First-principles data

Q: What does r2SCAN give for KZr2N3 [P-3m1] (temperature: 300, doping: 20)?
A: The Fermi surface complexity factor at 300 K for an electron concentration of 10²⁰ cm⁻³ is 4.9, the thermoelectric power factor (PF) anisotropy ratio, best/worst axis, with electron doping optimized for the best axis (T = 300 K) is 1.2, the Fermi surface complexity factor at 300 K for a hole concentration of 10²⁰ cm⁻³ is 6.5 and the best-to-worst-axis S²σ ratio at 300 K, at the hole concentration that maximizes the best-axis S²σ is 12.2.

Task: estimate the r2SCAN result for the (011) surface of Co3Ge2As [Pnma] (slab: large).
Answer: H adsorption energy (r2SCAN) -0.11 eV

Q: What does r2SCAN give for Ti2V3Tc4 [P-3m1]?
A: The ΔEf is -0.4 eV atom⁻¹.

Q: What does HSE06 give for α-quartz GeO2 [P3_121]?
A: The calculated smallest direct band-gap energy Eg,dir is 5.53 eV and the calculated band gap including spin-orbit coupling is 5.46 eV.
Experimentally, it has a band gap of 6.6 eV (hexagonal, quartz type).

Q: What does r2SCAN+rVV10 give for BiHgO2Cl [P21/m]?
A: The modulus of rigidity is 18 GPa and the Young modulus is 47 GPa.

Q: What does r2SCAN+rVV10 give for CuAl5Te4S4 [P1]?
A: The volumetric mass density is 3.96 g/cm^3, the formation energy ΔEcp relative to the most competing phases is 76 meV atom⁻¹ and the atomisation energy per atom is 3.99 eV atom⁻¹.

Q: What does the study of a defect (r2SCAN, against HSE06's band edges) give for a gallium-for-silicon substitution in Be2Al5Si2As9 [C2]?
A: The defect formation energy at mid-gap under the most favorable growth conditions is -1.11 eV.

Task: estimate the r2SCAN result for Ta4Co3Au2 [I4/mcm].
Answer: K0 203 GPa

Q: What does HSE06 give for CaAl2GeO6 [P-1]?
A: The calculated band gap is 5.7 eV.

Task: estimate the r2SCAN result for Sc4Pt3Sb4 [P-4m2].
Answer: atomic volume 23 Å3/atom

Task: estimate the r2SCAN+rVV10 result for Be2SnSiP4 [Pmn21].
Answer: ΔEf -0.4 eV atom⁻¹

Task: estimate the r2SCAN+rVV10 result for Cs2Cu2TiGeO6 [Cm].
Answer: modulus of rigidity 13 GPa and Young modulus 34 GPa

Task: estimate the r2SCAN result for BaCuP [P6_3/mmc].
Answer: volumetric mass density 5.50 g/cm^3, formation energy ΔEcp relative to the most competing phases -59 meV atom⁻¹, atomisation energy per atom 3.99 eV atom⁻¹ and Fermi-level density of states 0.11 per eV per atom

Q: What does DD-r2SCANH with spin-orbit coupling give for CaZrN2 [I41/amd]?
A: The offset of the lowest direct gap above the band gap computed with DD-r²SCANH is 0.00 eV.

Q: What does r2SCAN give for RhIrGa2 [P4/mmm]?
A: The atomic volume is 14 Å3/atom.

Q: What does r2SCAN give for FeCo3Ge4 [R3]?
A: The atomic volume is 12 Å3/atom.

Q: What does HSE06 give for CaLuGaO4 [Pnma]?
A: The calculated smallest direct band-gap energy Eg,dir is 5.17 eV, the volumetric mass density is 6.04 g/cm^3 and the formation energy ΔEcp relative to the most competing phases is -10 meV atom⁻¹.

Q: What does r2SCAN give for the (10-17) surface of Gd2V2O2Se3 [R-3m]?
A: The valence band maximum below the vacuum level is 3.9 eV.

Task: estimate the r2SCAN result for ScMo26 [Im-3m].
Answer: modulus of rigidity 121 GPa and Young modulus 314 GPa

Task: estimate the r2SCAN+rVV10 result for ordered CsMg0.5Zn0.5As [P-4m2].
Answer: volumetric mass density 4.87 g/cm^3, formation energy ΔEcp relative to the most competing phases 9 meV atom⁻¹ and atomisation energy per atom 2.57 eV atom⁻¹

Task: estimate the r2SCAN result for Hf12Ta24CuC30 [C2/m] (no spin).
Answer: volumetric mass density 13.77 g/cm^3, atomisation energy per atom 8.28 eV atom⁻¹ and Fermi-level density of states 0.175 per eV per atom

Task: estimate the r2SCAN result for the (118) surface of V3Tc2 [I4/mmm].
Answer: surface energy 3.4 J/m2

Task: estimate the r2SCAN result for Y2Cr2C3 [C2/m].
Answer: ΔEf -0.3 eV atom⁻¹

Q: What does r2SCAN+rVV10, against HSE06's band edges give for a hydrogen interstitial in ordered In0.5Al0.5Sb [Pna2_1]?
A: The depth of the donor charge transition level from the CBM is 0.84 eV, the acceptor charge transition level referenced to the VBM is 0.38 eV, the depth of the deepest CTL from the closest band edge is 0.38 eV and the defect formation energy of interstitial hydrogen in the +1 charge state for EF at the top of the valence band is 1.49 eV.